Simulation summary

trigonal CSi₅ (space group P3m1, #156) by PBEsol => volume 17 Å³/atom
monoclinic HfZr₂SiO₈ (space group C2/m, #12) by SevenNet-0+D3(BJ) (machine-learned potential) => volume 12 Å³/atom